| compound | space group | system | method | remark | surface energy [J/m2] | observed |
|---|---|---|---|---|---|---|
| C54 TiGe2 | Fddd | (100) surface, 3.7 Å film | PBE | - | 1.35 | - |
| FeAs2 | Pnnm | (100) surface, 5.2 Å film | PBEsol | - | 1.36 | - |
| body-centered tetragonal In | - | (001) face, 11.2 Å film | vdW-DF-cx | doubtful: it includes the strain energy of another functional's geometry | 0.59 | In (I4/mmm): mean surface energy = 0.63 J/m² (generally measured just below melting point) |
| WMoN | P2/m | (110) surface, 4.9 Å film | PBEsol | doubtful: it includes the strain energy of another functional's geometry | 2.05 | - |
| 4H-ZnS | - | (10-10) face, 16.7 Å film | PBEsol+D3 | doubtful: it includes the strain energy of another functional's geometry | 0.90 | - |
| PdPt₂Co₃O₆ | #12 | (010) face, 8.4 Å film | LDA | doubtful: it includes the strain energy of another functional's geometry | 2.20 | - |
| GaAlPSb | #160 | (11-20) face, 4.1 Å film | PBE | - | 0.38 | - |
| CdIn₂Se₄ | #121 | (101) face, 15.5 Å film | MACE-MPA-0 (machine-learned potential) | - | 0.35 | - |
| FeCo₂Pt₃ | #12 | (010) face, 7.6 Å film | EAM (force field) | - | 2.61 | - |
| AlN | - | (11-20) face, 7.8 Å film | MEAM (force field) | - | 1.79 | - |
| rock-salt BaS | #225 | (110) face, 20.2 Å film | LDA | doubtful: it includes the strain energy of another functional's geometry | 0.80 | - |
| Na₂CdSnTe₄ | #121 | (100) face, 8.2 Å film | PBEsol | - | 0.18 | - |
| rutile SnO₂ | #136 | (001) face, 6.5 Å film | optB86b-vdW | doubtful: it includes the strain energy of another functional's geometry | 2.02 | - |
| LiAg2Cd | Fm-3m | (110) surface, 4.7 Å film | PET-MAD-S 1.6 (machine-learned potential) | - | 0.72 | - |
| MgHgSeTe | #160 | (11-20) face, 11.1 Å film | PBEsol | - | 0.27 | - |
| Cd₃Hg₂Se₅ | #119 | (100) face, 8.7 Å film | Stillinger-Weber (force field) | - | 0.68 | - |